Simulation summary

Q: What does LAK on r²SCAN geometries give for an O atom (bonded to 2 In, 1 Ga and 1 Zn at 1.89 to 2.18 Å) in a-InGaZnO4 obtained at a quenching rate of 270 K ps⁻¹ (defect-free, quenched sample 2) (remark: such values missed their lab check; a learned potential made the glass)?
A: The ¹⁷O QCC (C_Q) is 2.30 MHz.